DFT results

We ran DFT-r2SCAN on a neutral Si-site vacancy in yttrium gold silicide YAuSi (space group P-6m2, no. 187) (36-atom simulation cell) and found that its mean outward shift of the defect site's first shell of neighbours is 0.010 Å and its largest shift of a host atom is 0.093 Å.
When a neutral vanadium-site vacancy in Nb-V-Mo compound Nb2VMo (space group F-43m, no. 216) (32-atom simulation cell) is calculated with DFT-r2SCAN, the mean outward shift of the defect site's first shell of neighbours is -0.062 Å and the largest shift of a host atom is 0.136 Å.
We ran DFT-r2SCAN on a neutral Se-site vacancy (site 6 of 8) in cadmium mercury selenide Cd7HgSe8 (space group P3m1, no. 156) (48-atom simulation cell) and found that its mean outward shift of the defect site's first shell of neighbours is -0.478 Å and its largest shift of a host atom is 0.851 Å.
When a neutral Sn vacancy (site 2 of 2) in MgPb2Sn2Se5 (space group Imm2) (30-atom cell) is calculated with DFT-r2SCAN, the mean outward shift of the defect site's first shell of neighbours is 0.126 Å and the largest shift of a host atom is 0.303 Å.
We ran DFT-r2SCAN on a neutral Fe-site vacancy in LiFePO4 (space group Cmcm, no. 63) (28-atom simulation cell) and found that its mean outward shift of the defect site's first shell of neighbours is 0.113 Å and its largest shift of a host atom is 0.160 Å.
When a neutral Si-site vacancy (site 2 of 6) in tin silicide Sn2Si3 (space group Cm, no. 8) (30-atom simulation cell) is calculated with DFT-r2SCAN (remark: doubtful: a label or description may not fit the structure that was computed), the mean outward shift of the defect site's first shell of neighbours is -0.460 Å.
We ran DFT-PBEsol on a neutral Nb-site vacancy in Zr-Nb-Fe compound ZrNb2Fe9 (space group R-3m, no. 166) (36-atom simulation cell) and found that its mean outward shift of the defect site's first shell of neighbours is -0.036 Å and its largest shift of a host atom is 0.174 Å.
When a neutral Ag-site vacancy in Ba-Mg-Ag compound BaMgAg (space group I4/mmm, no. 139) (30-atom simulation cell) is calculated with DFT-r2SCAN, the mean outward shift of the defect site's first shell of neighbours is 0.031 Å and the largest shift of a host atom is 0.130 Å.
We ran DFT-r2SCAN on a neutral Sr-site vacancy (site 2 of 2) in strontium tantalum titanium oxide Sr3TaTi2O9 (space group P-3m1, no. 164) (30-atom simulation cell) and found that its mean outward shift of the defect site's first shell of neighbours is 0.039 Å and its largest shift of a host atom is 0.158 Å.
We ran DFT-r2SCAN on a neutral Cd-site vacancy in cesium copper cadmium selenide CsCuCdSe2 (space group C2/m, no. 12) (30-atom simulation cell) and found that its mean outward shift of the defect site's first shell of neighbours is -0.371 Å and its largest shift of a host atom is 1.438 Å.
We ran DFT-r2SCAN on a neutral Ba-on-Nb antisite in barium niobium oxide Ba3Nb4O12 (space group Im-3m, no. 229) (38-atom simulation cell) and found that its mean outward shift of the defect site's first shell of neighbours is 0.190 Å and its largest shift of a host atom is 0.274 Å.
We ran DFT-r2SCAN on a neutral Mg-site vacancy in magnesium cadmium mercury sulfide MgCd2HgS4 (space group P3m1, no. 156) (32-atom simulation cell) and found that its mean outward shift of the defect site's first shell of neighbours is 0.122 Å and its largest shift of a host atom is 0.235 Å.